Calculated properties

At the r2SCAN level, Sn on Al's site in RuAl (space group Pm-3m) (remark: not checked against measurements) shows a formation energy relative to the most stable Sn site in the extreme Ru-rich limit, where a native defect has zero formation energy of 0.00 eV, a formation energy relative to the most stable Sn site in the extreme Al-rich limit, where a native defect has zero formation energy of 0.22 eV and a formation energy relative to the most stable Sn site, at the midpoint of the chemical potential range of 0.00 eV.